We ran ωB97M-V/SMD//B3LYP-D4 on the aqueous cleavage of the Si-C bond of Si(OH)F2-CH3 (a cluster model of a low-k organosilicate) by HF2⁻ (3 further explicit waters, etchant at 1 mol/L, associative path) (remark: this method missed its lab check) and found that its Gibbs energy of the third intermediate relative to the separated reactants (adduct, 25 °C) is 15.0 kJ/mol, its Gibbs energy of the fourth transition state relative to the separated reactants (Si-C breaks and H transfer, 25 °C) is 122.2 kJ/mol and its Gibbs energy of the product complex relative to the separated reactants (25 °C) is -104.8 kJ/mol.
We ran HSE06 on r2SCAN geometries on Ge (Fd-3m) doped with 1.56 at.% substitutional Bi (6.8×10²⁰ cm⁻³) (periodic array of neutral dopants, at the undoped r2SCAN lattice, no spin-orbit coupling, conduction band edge taken at L) (remark: not checked against measurements) and found that its Fermi level above the conduction band edge (undoped host with as many electrons in rigid bands) is 0.401 eV and its density of states at the Fermi level (undoped host with as many electrons in rigid bands) is 4.5e+21 per eV per cm³.
We ran r2SCAN+rVV10//rev-vdW-DF2 on CCHCHC(C)CHC* → CCHCHCCHC* + C* on Rh(111) (remark: the same calculation in rev-vdW-DF2 missed its lab check; the saddle has no imaginary mode on a rigid slab; the barrier may be too low, as DFT didn't follow the whole path; the slab's lower magnetic state isn't used) and found that its activation barrier from the adsorbed reactant is 1.19 eV.
We ran HISS on H_i near the amorphous SiO₂/amorphous InGaZnO₄ interface, model 2 (3.5 Å into the amorphous InGaZnO4 from interface 2, bonded to 1 O at charge +1, bonded to 1 Ga + 1 In at charge -1) (remark: one site in one model; a metastable level in HSE06; not converged with the cell's size; a charge may be bound only by the small cell; the same calculation in HSE06 missed its lab check) and found that its transition level above valence band of amorphous InGaZnO4 (0/-1) is 1.13 eV.
We ran scalar-relativistic PBE0 on an isolated neutral W–Au atom pair (lowest electronic state found, relative to the separate atoms) (remark: not checked against measurements) and found that its interaction energy (1 Å apart) is 311.3 eV.
When O_i defect in amorphous In-Zn oxide, cation ratio In:Zn = 2:1 (at a site where it rests at charge 0 as a peroxide ion, with O bonded to In at 2.11 Å, In at 2.23 Å, and O bonded to Zn at 1.97 Å, In at 2.20 Å) is calculated with r²SCAN (remark: a learned potential made the glass; not checked against measurements, and a related check on crystals missed; the RPA puts such levels lower in energy; one site in one model), the transition level below conduction band (0/-2) is 0.31 eV.
When Ru(10-11): cyclo[CCHCHCHCH]* → cyclo[CCCHCHCH]* + H* is calculated with harmonic transition-state theory on rev-vdW-DF2 (remark: this method missed its lab check on barriers), the log10 of the forward rate constant in s⁻¹ (200 °C) is 8.2, the log10 of the forward rate constant in s⁻¹ (300 °C) is 9.1, the log10 of the forward rate constant in s⁻¹ (400 °C) is 9.8 and the log10 of the backward rate constant in s⁻¹ (300 °C, per site at unit coverages) is 7.3.
When a freestanding 6-cation-layer (100) slab cleaved from bulk C2/m β-Ga₂O₃ (indexed on a 12.2 × 3.0 × 5.8 Å cell, 2×1 cell, with 4 H2O taken up on each face per 35 Å² cell) is calculated with LDA on r2SCAN+rVV10 geometries (remark: not checked against measurements; some molecules are loosely bound and turn easily; sensitive to the arrangement of H), the magnitude of the difference between its faces' vacuum levels is 0.01 eV.
When the ligand transfer O* + Hhfac → O-H* + hfac*, which hands hfac to a top Al atom (originally bonded to 3 O) on bare α-Al2O3(0001) (1.37 nm² cell) is calculated with r2SCAN+rVV10 (remark: the saddle covers only a later part of the step; the saddle may be that of another motion), the zero-point correction to the activation barrier (from the start of the path) is -0.01 eV and the zero-point correction to the transition-state energy (relative to the separated reactants) is -0.01 eV.
When a missing Zn atom (v_Zn) in zincite (zinc oxide) (in its lowest form at each charge) is calculated with DD-r2SCAN (remark: not checked against measurements), the transition level above valence band (-1/-2) is 1.62 eV, the pressure coefficient of the transition level's height above the valence band (-1/-2) is -6 meV/GPa and the pressure coefficient of the transition level's depth below the conduction band (-1/-2) is 22 meV/GPa.
When one Ne atom in non-crystalline sp² BN is calculated with rev-vdW-DF2 on r2SCAN+rVV10 geometries (remark: not checked against measurements; the glass is a bond-switching model; in some cells counted from a lower form of the glass), the solution energy at the lowest site (from the free gas, negative if bound, median over 5 cells) is -0.13 eV.
We ran LAK on r2SCAN geometries on an O atom (bonded to 3 Ga; 3.04 Å from the defect) at interstitial H (charge -1; as a hydroxyl; nearest metals Ga at 2.5 Å, Ga at 2.5 Å, Ga at 2.8 Å, Ga at 2.9 Å and In at 3.0 Å) in amorphous-phase InGaZnO₄ (remark: such values missed their lab check; a learned potential made the glass; metals trap two of the electrons, and in HSE06 such forms are almost never as stable as charge +1; includes a lasting rearrangement of the glass) and found that its quadrupole coupling C_Q of ¹⁷O is 3.55 MHz.